LAK on r²SCAN geometries gives a Zn atom (bonded to 4 O; to 5 O without the defect; 2.31 Å from the defect) at an O vacancy (charge 0; the missing O was bonded to 1 In, 1 Ga and 2 Zn; nearest metals Ga at 1.7 Å, Zn at 1.8 Å, Zn at 2.3 Å, In at 2.4 Å and Zn at 3.2 Å) in a-InGaZnO4 (remark: such values missed their lab check; a learned potential made the glass) a ⁶⁷Zn C_Q of -34.5 MHz.